DFT results

| crystal | space group | system | theory | remark | result | experimental value |
|---|---|---|---|---|---|---|
| RbKCl2 | P4/mmm | (110) surface, 16.4 Å film | HSE06@PBE | - | ionization potential 7.09 eV | - |
| CoCrSi2(100) | P21 | 13.7 Å film | PBE | - | magnetic moment 0.18 μB/atom | - |
| C49 HfSi2 | Cmcm | (001) surface, 5.5 Å film | PBEsol | doubtful | density of states within about 0.2 eV of the Fermi level 0.446 states/eV per atom | - |
| La2NP | R-3m | O substituting for N, under +1% of biaxial strain in the (0001) plane ({111} on the underlying cubic axes), 1 in 7 | PBE | - | lattice constant a 4.025 Å; lattice constant c 19.69 Å; mean distance from the doped site to its 6 nearest neighbours 2.775 Å; change in volume per atom -0.426 % | - |
| Cd2Hg2SeTe3 | Cm | - | r2SCAN | - | volume 33.9 Å³/atom | - |
| C5Hf6 | C2/m | - | PET-OMAD-S (machine-learned potential) | - | volume 13.4 Å³/atom | - |
| AsIn4Sb3 | P-43m | neutral arsenic-on-antimony antisite defect (As_Sb), 32-atom cell, from the pure elements | LDA | doubtful: it includes the strain energy of another functional's geometry | formation energy 0.03 eV | - |
| Al2AsGa2P3(010) | Cm | 9.8 Å film | LDA | - | ionization potential 5.60 eV | - |
| FeS(001) | Pnma | 11.1 Å film | PBE | doubtful | surface energy 0.41 J/m2 | - |
| ScSi2Sn2Sr(010) | Amm2 | 6.4 Å film | PBEsol | - | mean distance to the nearest neighbour 2.830 Å; distance between the film's outermost nuclei 4.912 Å; shortest distance between two atoms 2.732 Å | - |
| CrHTi(010) | Amm2 | 8.0 Å film | PW91 | doubtful: it includes the strain energy of another functional's geometry | surface energy 2.18 J/m2 | - |
| AsNbSi(100) | P4/nmm | 5.2 Å film | LDA | - | calculated band gap 0.00 eV | bulk AsNbSi (PbFCl type, P4/nmm): band gap = 0 eV (a metal, no gap) |